compound	symmetry	method	remark	net moment [μB/atom]
trigonal LiLaGaNbN4	P3_1	r²SCAN	-	0.0
Cu2CdSiTeSe3	Cm	r²SCAN	-	0.0
In2Se3	Cm	optB86b-vdW	-	0.0
triclinic TbB3O6	P1	r²SCAN	4f moments left out	0.0
monoclinic InSbS4	P2/m	r²SCAN+rVV10	-	0.0
hexagonal Pd2Be3Si	P6_3/mmc	r²SCAN	-	0.0
Sn3As4	R-3	r²SCAN	-	0.0
cubic SrF2	Fm-3m	r²SCAN0	-	0.0
triclinic Sc2Fe	P-1	r²SCAN	the magnetic order is undecided	0.0
rhombohedral Ga2Ge2TeSe	R3m	r²SCAN+D4	-	0.0
rhombohedral AuGaO2	R-3m	r²SCAN	-	0.0
monoclinic SrSnV2WO11	Cc	r²SCAN	-	0.0
BaSr2(AsO4)2	R-3m	r²SCAN	-	0.0
tetragonal In2Si2O7	P4_12_12	r²SCAN	-	0.0
rutile-type ZrO2	-	r²SCAN	-	0.0
Ta3B	R-3c	r²SCAN	-	0.0
SrWO4	P21/c	r²SCAN+U	-	0.0
orthorhombic CuAl3	Cmcm	r²SCAN	-	0.0
tetragonal Sc2Au5Al	P4/mmm	r²SCAN	-	0.0
triclinic Hf7ZrO16	P1	r²SCAN+rVV10	-	0.0
monoclinic SrBiFeTiO6	Pc	r²SCAN	-	0.0
Na2(CO2)(C2O4)	C2/c	PBEsol	-	0.0
AlB2-type ScB2	P6/mmm	r²SCAN	-	0.0
NaSrTiReO6	P4mm	r²SCAN	the magnetic order is undecided	0.0
ZnBe2Te3	Cmc21	r²SCAN	-	0.0
monoclinic FeV2S4	C2/m	r²SCAN	-	0.0
HfZr3Mn4Fe16	P-43m	r²SCAN	-	2.0
rhombohedral NaPdAl4As2	R-3m	PBEsol	-	0.0
monoclinic Ta2W2O11	C2	r²SCAN+U	-	0.0
orthorhombic CaHfO3	Cmcm	r²SCAN	-	0.0
monoclinic Pt2GaSbS2	P2_1	HSE06	-	0.0
orthorhombic GeTe	Cmc2_1	r²SCAN+rVV10	-	0.0